First-principles data

According to r2SCAN+rVV10, the reaction MoF6 → MoF5* + F* at a full inhibitor layer of aniline (bound by aniline → C6H6N* + ½ H2; 2.7 per nm²) on bare W(110) (1.48 nm² cell) (remark: not checked against measurements; from a constrained structure, not a true saddle) has a transition-state energy (relative to the separated reactants) of -2.13 eV, an activation barrier (from the adsorbed state) of 0.41 eV and a shift of the transition-state energy by the inhibitor (inhibited less uninhibited surface, each at its best site) of 1.11 eV. At the HSE06-D3(BJ)//r2SCAN+rVV10 level, the reaction O-H* + MoO2Cl2 → O-MoO2Cl* + HCl at a full inhibitor layer of butylsilane (bound by SiH3(nBu) + H* → SiC4H11* + H2; 2.7 per nm²) on amorphous Al₂O₃ with 7.2 OH per 100 Å² of surface (slab cell with a surface area of 1.11 nm²) (remark: not checked against measurements; one patch of a glass that a learned potential made; the slab has a lower form) shows a transition-state energy (relative to the separated reactants) of -0.47 eV, an activation barrier (from the adsorbed state) of 0.44 eV, a reaction energy (from the separated reactants to the adsorbed products) of -0.76 eV and a reaction energy (from the separated reactants to the separated products) of -0.46 eV. At the ωB97M-V//r2SCAN+rVV10 level, the reaction Mo(MeCp)(CO)2(NO) → Mo(MeCp)(CO)(NO)* + CO (Mo(MeCp)(CO)2(NO) = dicarbonyl(methylcyclopentadienyl)(nitrosyl)molybdenum) at a full inhibitor layer of acetic acid (bound by AcOH + OH* → C2H3O2* + H2O; 3.4 per nm²), less one molecule per cell, on amorphous SiO₂ with 4.1 OH per 100 Å² of surface (slab cell with a surface area of 1.45 nm²) (remark: not checked against measurements; an unconfirmed saddle; one patch of a glass that a learned potential made; the slab has a lower form) shows a transition-state energy (relative to the separated reactants) of 0.88 eV, an activation barrier (from the adsorbed state) of 1.74 eV and a shift of the transition-state energy by the inhibitor (inhibited less uninhibited surface, each at its best site) of 0.37 eV. At the r2SCAN+rVV10 level, the reaction Ru(dmpd)2 → Ru(dmpd)* + dmpd* (Ru(dmpd)2 = bis(2,4-dimethylpentadienyl)ruthenium) at a full inhibitor layer of aniline (bound by aniline → C6H6N* + ½ H2; 5.4 per nm²) on clean Cu(111) surface (slab cell with a surface area of 1.48 nm²) (remark: not checked against measurements; a surface atom is drawn up, over an unknown barrier; from a constrained structure, not a true saddle) shows a transition-state energy (relative to the separated reactants) of 3.04 eV, an activation barrier (from the adsorbed state) of 3.56 eV and a shift of the transition-state energy by the inhibitor (inhibited less uninhibited surface, each at its best site) of 2.75 eV. According to rev-vdW-DF2//r2SCAN+rVV10, the reaction O-H* + HfCl4 → O-HfCl3* + HCl at a full inhibitor layer of trichloro(propyl)silane (bound by Si(nPr)Cl3 + H* → SiC3H7Cl2* + HCl; 2.5 per nm²), less one molecule per cell, on amorphous HfO₂ with 6.7 OH per 100 Å² of surface (slab cell with a surface area of 1.19 nm²) (remark: not checked against measurements; one patch of a glass that a learned potential made) has a transition-state energy (relative to the separated reactants) of -0.62 eV, an activation barrier (from the adsorbed state) of 0.88 eV, a shift of the transition-state energy by the inhibitor (inhibited less uninhibited surface, each at its best site) of 0.70 eV, a reaction energy (from the separated reactants to the adsorbed products) of -0.93 eV and a reaction energy (from the separated reactants to the separated products) of -0.66 eV. At the rev-vdW-DF2//r2SCAN+rVV10 level, the reaction [C3H4F3S]* + MoCl5 → Cl* + [C3H4F3S]MoCl4 at a full inhibitor layer of CF3C2H4SH (bound by CF3C2H4SH → C3H4SF3* + ½ H2; 5.6 per nm²), less one molecule per cell, on pristine (100) surface of TiN (slab cell with a surface area of 1.78 nm²) (remark: not checked against measurements; from a constrained structure, not a true saddle; the top may be a constrained point on the way into the layer) shows a transition-state energy (relative to the separated reactants) of 1.02 eV. According to ωB97M-V//r2SCAN+rVV10, the reaction O-H* + MoO2Cl2 → O-MoO2Cl* + HCl at a full inhibitor layer of ethanol (bound by EtOH + OH* → C2H5O* + H2O; 3.4 per nm²), less one molecule per cell, on amorphous MoO₃ with 4.1 OH/nm² (model of the native oxide on Mo) (slab cell with a surface area of 1.46 nm²) (remark: not checked against measurements; from a constrained structure, not a true saddle; one patch of a glass that a learned potential made) has a transition-state energy (relative to the separated reactants) of 0.21 eV, an activation barrier (from the adsorbed state) of 0.93 eV and a shift of the transition-state energy by the inhibitor (inhibited less uninhibited surface, each at its best site) of -0.11 eV. According to rev-vdW-DF2//r2SCAN+rVV10, the reaction Ru(tmm)(CO)3 → Ru(tmm)(CO)2* + CO* (Ru(tmm)(CO)3 = tricarbonyl(trimethylenemethane)ruthenium) at a full inhibitor layer of butylphosphonic acid (bound by BuPO3H2 → PC4H10O3* + ½ H2; 4.8 per nm²) on clean Pt(111) surface (slab cell with a surface area of 1.67 nm²) (remark: not checked against measurements; from a constrained structure, not a true saddle; the inhibitors move aside, over an unknown barrier) has a transition-state energy (relative to the separated reactants) of 3.18 eV, an activation barrier (from the adsorbed state) of 3.48 eV and a shift of the transition-state energy by the inhibitor (inhibited less uninhibited surface, each at its best site) of 6.18 eV. According to r2SCAN+rVV10, the reaction O-H* + HfCl4 → O-HfCl3* + HCl at a full inhibitor layer of (dimethylamino)trimethylsilane (bound by SiMe3(NMe2) + H* → SiC3H9* + C2H7N; 2.3 per nm²) on hydroxylated rutile SnO₂ (110) slab with 4.7 terminal OH/nm² and 4.7 bridging OH/nm² (slab cell with a surface area of 1.29 nm²) (remark: not checked against measurements; from a constrained structure, not a true saddle; sensitive to the slab's thickness) has a transition-state energy (relative to the separated reactants) of 1.28 eV, an activation barrier (from the adsorbed state) of 1.59 eV and a shift of the transition-state energy by the inhibitor (inhibited less uninhibited surface, each at its best site) of 2.31 eV. According to optB88-vdW//r2SCAN+rVV10, the reaction MoO2Cl2 → MoOCl2* + O* at a full inhibitor layer of pinacolborane (bound by HBpin → BC6H12O2* + ½ H2; 2.6 per nm²) on clean Mo(110) surface (slab cell with a surface area of 1.54 nm²) (remark: not checked against measurements; from a constrained structure, not a true saddle; the top may be a constrained point on the way into the layer) has a transition-state energy (relative to the separated reactants) of 0.64 eV and a shift of the transition-state energy by the inhibitor (inhibited less uninhibited surface, each at its best site) of 5.27 eV. At the rev-vdW-DF2//r2SCAN+rVV10 level, the reaction Hf(NMe2)4 → Hf(NMe2)3* + NMe2* (Hf(NMe2)4 = tetrakis(dimethylamido)hafnium) at a full inhibitor layer of 3-hexyne (bound by hexyne → C6H9* + ½ H2; 3.2 per nm²), less one molecule per cell, on bare cubic-phase TaN(100) with a distortion (slab cell with a surface area of 1.54 nm²) (remark: not checked against measurements; from a constrained structure, not a true saddle; its electronic state is in doubt; the ideal slab's distortion is peculiar to this cell) shows a transition-state energy (relative to the separated reactants) of 0.69 eV, an activation barrier (from the adsorbed state) of 1.57 eV and a shift of the transition-state energy by the inhibitor (inhibited less uninhibited surface, each at its best site) of 3.18 eV. At the rev-vdW-DF2//r2SCAN+rVV10 level, the reaction CoCp2 → C10H9Co* + H* (by C-H scission, and then H2O leaves to the gas, taking the surface's OH with it; CoCp2 = bis(cyclopentadienyl)cobalt) on model ruthenium native oxide, disordered RuO₂ on Ru(0001), OH density 3.8 per nm² (slab cell with a surface area of 1.57 nm²) (remark: r2SCAN+rVV10 missed its lab check on barriers; its electronic state is in doubt; one patch of a glass that a learned potential made) shows a transition-state energy (relative to the separated reactants) of -0.80 eV. According to HSE06-D3(BJ)//r2SCAN+rVV10, the reaction O-[C6H11]* + HfCl4 → O-HfCl3* + [C6H11]Cl at a full inhibitor layer of 3-hexyne (bound by hexyne + H* → C6H11*; 2.8 per nm²) on OH-covered wurtzite CoO(0001) (5.7 bridging OH/nm²) as a model for the native oxide on Co (slab cell with a surface area of 1.40 nm²) (remark: not checked against measurements; from a constrained structure, not a true saddle) has a transition-state energy (relative to the separated reactants) of 2.62 eV and an activation barrier (from the adsorbed state) of 3.06 eV. According to rev-vdW-DF2//r2SCAN+rVV10, the reaction N-H* + Ru(EtCp)2 → N-Ru(EtCp)* + EtCpH (Ru(EtCp)2 = bis(ethylcyclopentadienyl)ruthenium) at a full inhibitor layer of octylphosphonic acid (bound by OctPO3H2 + NH2* → PC8H18O3* + NH3; 4.3 per nm²), less one molecule per cell, on amorphous Si₃N₄ with surface densities of 4.3 NH₂ and 4.3 NH per nm² (slab cell with a surface area of 1.16 nm²) (remark: not checked against measurements; from a constrained structure, not a true saddle; its edge-sharing tetrahedra may be unusually reactive; one patch of a glass that a learned potential made; the reference layer relaxed to a lower form; the slab has a lower form) has a transition-state energy (relative to the separated reactants) of 6.49 eV, an activation barrier (from the adsorbed state) of 7.04 eV and a shift of the transition-state energy by the inhibitor (inhibited less uninhibited surface, each at its best site) of 4.87 eV. At the rev-vdW-DF2//r2SCAN+rVV10 level, the reaction MoO2Br* + H2 → MoHOBr(OH)* on MoO₂Br₂-reacted AlN(0001) (N-H* → N-MoO₂Br*, HBr byproduct) with an initial termination of NH₂ on 3/4 and NH₃ on 1/4 of the top Al sites (slab cell with a surface area of 1.00 nm²) (remark: not checked against measurements; the polar slab has an unscreened field; the precursor's own reaction is doubtful; the reference surface relaxed to a lower form) shows a transition-state energy (relative to the separated reactants) of 1.48 eV and a reaction energy (from the separated reactants to the adsorbed products) of 0.84 eV. According to rev-vdW-DF2//r2SCAN+rVV10, the reaction NiCp2 → C10H9Ni* + H* (by C-H scission; NiCp2 = bis(cyclopentadienyl)nickel) at a full inhibitor layer of aniline (bound by aniline → C6H6N* + ½ H2; 1.9 per nm²), less one molecule per cell, on clean Ru(0001) surface (slab cell with a surface area of 1.57 nm²) (remark: not checked against measurements; a higher saddle may lie on the way) has a transition-state energy (relative to the separated reactants) of -2.89 eV, an activation barrier (from the adsorbed state) of 0.33 eV and a shift of the transition-state energy by the inhibitor (inhibited less uninhibited surface, each at its best site) of 0.75 eV. At the optB88-vdW//r2SCAN+rVV10 level, the reaction [C2H3O2]* + CoCp2 → C5H5* + [C2H3O2]Co(C5H5)* (CoCp2 = bis(cyclopentadienyl)cobalt) at a full inhibitor layer of acetic acid (bound by AcOH → C2H3O2* + ½ H2; 6.8 per nm²) on clean Co(0001) surface (slab cell with a surface area of 1.47 nm²) (remark: not checked against measurements; a structure isn't fully relaxed; from a constrained structure, not a true saddle) shows a transition-state energy (relative to the separated reactants) of 3.33 eV. At the optB88-vdW//r2SCAN+rVV10 level, the reaction Ru(tmm)(CO)3 → Ru(tmm)(CO)2* + CO* (Ru(tmm)(CO)3 = tricarbonyl(trimethylenemethane)ruthenium) on uncovered WC(0001) terminated by W (slab cell with a surface area of 0.88 nm²) (remark: r2SCAN+rVV10 missed its lab check on barriers; a lower path may exist) shows a transition-state energy (relative to the separated reactants) of -5.23 eV. According to HSE06-D3(BJ)//r2SCAN+rVV10, the reaction [C2H5O]* + HfCl4 → Cl* + [C2H5O]HfCl3 at a full inhibitor layer of ethanol (bound by EtOH + OH* → C2H5O* + H2O; 5.6 per nm²), less one molecule per cell, on Cu₂O(100) surface bearing 5.6 bridging OH groups per nm², representing the native oxide of copper (slab cell with a surface area of 1.43 nm²) (remark: not checked against measurements; from a constrained structure, not a true saddle; the top may be a constrained point on the way into the layer) has a transition-state energy (relative to the separated reactants) of -0.15 eV.